{"formula": "Hf2NiZnN", "sg": "P4/nmm", "xc": "r2SCAN meta-GGA", "DOS at EF with SOC [per eV per atom]": 0.35, "cohesive energy with SOC [eV atom⁻¹]": 5.51}
{"formula": "U3CrSb5", "sg": "P63/mcm", "xc": "r2SCAN meta-GGA", "DOS at EF with SOC [per eV per atom]": 0.68}